Calculated properties

crystal; space group; method; volume [Å³ per atom]
TiNb2O6; P321; r2SCAN; 11.2
B4C; Cm; r2SCAN; 7.2